DFT results

ferroelectric LiTaO3 (space group R3c), Mn on Ta's site by r²SCAN => m_loc(Mn), q = -3, PAW-sphere projection 4.41 Bohr magnetons